{"formula": "monoclinic hafnium oxide", "case": "Mg_Hf-Lu_Hf pair", "xc": "hybrid DFT (HSE06)", "remark": "the host may rearrange around Lu_Hf–Mg_Hf(0)", "total spin moment for q = 0 [μ_B]": 1}
{"formula": "α-quartz silica", "sg": "P3₂21", "case": "Liᵢ-Ga_Si pair", "xc": "hybrid DFT (HSE06)", "remark": "Ga_Si–Li_i(-2) can rearrange into a lower defect; the host may rearrange around Ga_Si–Li_i(-2); some electrons of Ga_Si–Li_i(-2) may be the host's own; Ga_Si–Li_i can rearrange into a lower defect", "total spin moment for q = -2 [μ_B]": 0}
{"formula": "4H-silicon carbide", "case": "Al_Si-Al_Si pair", "xc": "hybrid DFT (HSE06)", "total spin moment for q = -1 [μ_B]": 1, "total spin moment for q = -2 [μ_B]": 0}
{"formula": "diamond cubic silicon", "case": "V_Si-Te_Si pair", "xc": "hybrid DFT (HSE06)", "total spin moment for q = +1 [μ_B]": 1, "total spin moment for q = -1 [μ_B]": 1, "total spin moment for q = -2 [μ_B]": 0}
{"formula": "beta-gallium oxide", "case": "Hf_Ga-F_O pair", "xc": "hybrid DFT (HSE06)", "total spin moment for q = +2 [μ_B]": 0}
{"formula": "corundum (alumina)", "case": "V_Al-Zn_Al pair", "xc": "hybrid DFT (HSE06)", "remark": "Zn_Al–v_Al can rearrange into a lower defect", "total spin moment for q = -2 [μ_B]": 2, "total spin moment for q = -3 [μ_B]": 1}
{"formula": "hexagonal gallium nitride", "case": "Fᵢ-Sn_Ga pair", "xc": "hybrid DFT (HSE06)", "total spin moment for q = +1 [μ_B]": 1, "total spin moment for q = 0 [μ_B]": 0}
{"formula": "baddeleyite (zirconia)", "case": "Cl_O-Ca_Zr pair", "xc": "hybrid DFT (HSE06)", "total spin moment for q = -1 [μ_B]": 0, "total spin moment for q = -2 [μ_B]": 1}